Computed values

CsCl-type InRh was studied in DFT (r2SCAN), where its N(E) within ~0.2 eV of E_F equals 0.529 states/eV per atom, its average Fermi velocity equals 4.242 10⁵ m/s, its intraband plasma frequency ω_p (isotropic average) equals 5.084 eV and its product of resistivity and electron mean free path, averaged over directions equals 12.87 10⁻¹⁶ Ω m².

WC-type molybdenum phosphide (+1.6% [0001] uniaxial strain) was studied in LDA (VWN), where its N(E) within ~0.2 eV of E_F equals 0.376 states/eV per atom, its average Fermi velocity equals 6.401 10⁵ m/s, its intraband plasma frequency ω_p (isotropic average) equals 5.577 eV, its ħω_p,ab equals 5.232 eV, its free-carrier plasma energy in the c direction equals 6.208 eV and its product of resistivity and electron mean free path, averaged over directions equals 11.07 10⁻¹⁶ Ω m².

When TiC (Fm-3m) is measured, the formation enthalpy is -44.1 kcal/mol (298 K, composition TiC0.996, corrected with newer TiO2 formation heat, combustion calorimetry). Within RPBE, rock-salt titanium carbide is found to have a heat of formation of -0.87 eV atom⁻¹.

Within DFT-PBE, NaLi3Br4 [Pm-3m] is found to have a mean high-frequency relative permittivity of 3.220, an orientationally averaged refractive index in the long-wavelength limit of 1.794 and a n_e − n_o of 0.000.

HfSnC2 [P-4m2] was studied in HSEsol, where its computed minimum vertical band gap equals 1.914 eV.

Experiment gives SrSe (Fm-3m) a smallest direct gap of 4.47 eV (NaCl type, single crystal, 2 K, direct gap at X point). rock-salt SrSe [Fm-3m] was studied in DFT-PBE, where its computed minimum vertical band gap equals 2.808 eV.

fluorite-type platinum dialuminide [Fm-3m] (at 4.5 gigapascals) was studied in DFT (LDA), where its min. optical phonon freq. at Γ (imag. as negative) equals 257.9 cm⁻¹.

CoTi3 [P4/mmm] was studied in EAM (force field), where its min. optical phonon freq. at Γ (imag. as negative) equals 166.6 cm⁻¹.

Experimentally, unstrained CaF2 (Fm-3m) has a band gap of 12.0 eV (298 K). Within GLLB-SC, CaF2 [Fm-3m] (+2% biaxial strain in the (111) plane, other dimensions held) is found to have a computed band gap of 12.83 eV.

Measurements on unstrained B (β-rhombohedral, R-3m) find an electron mass of 4.5 m_e. Within r2SCAN+rVV10, alpha-boron ((0001) plane strained biaxially by -1%) (remark: doubtful) is found to have an average electron effective mass of 0.95 m_0.

CsCl-type YAg was studied in r2SCAN+rVV10, where its N(E) within ~0.2 eV of E_F equals 0.589 states/eV per atom and its average Fermi velocity equals 6.061 10⁵ m/s.

In the lab, BN (F-43m) shows an electron mobility of 200 cm²/(V s) (cubic, 300 K) and a hole mobility of 500 cm²/(V s) (cubic, 300 K). Within PBEsol on HSE06 bands + SOC, BN [F-43m] is found to have a one-third of the trace of the electron mobility tensor at 300 K of 1147 cm²/(V s) and a p-type carrier mobility at 300 K (orientational average) of 345.6 cm²/(V s).

Within DFT-PBEsol, Hf3MoN4 [P-6m2] (at the lattice parameters of Nb3MoN4) is found to have a ρ_ph(300 K) in the ab plane of 66.97 uOhm cm, a phonon contribution to the c-axis resistivity at 300 K of 60.00 uOhm cm, an EPC constant λ of 1.040 and an electron mean free path at 300 K of 2.212 nm.

In experiments on SiC (cubic, beta, F-43m), the formation enthalpy is -65.3 kJ/mol (298.15 K). Within DFT (r2SCAN), silicon carbide [P-6m2] (remark: doubtful: it includes the strain energy of another functional's geometry) is found to have a heat of formation of 1.12 eV atom⁻¹.

AlBN2 [R3m] (-1% [0001] uniaxial strain) was studied in DFT-PBEsol (remark: doubtful), where its c-axis component of the lattice thermal conductivity tensor at 300 K equals 39.45 W/m·K.

Experiment gives Cd (P63/mmc) a resistivity of 7.7 μΩ cm (hcp, 293 K). hcp Cd [P63/mmc] was studied in DFT-PBEsol, where its intrinsic resistivity at 300 K equals 7.8 uOhm cm.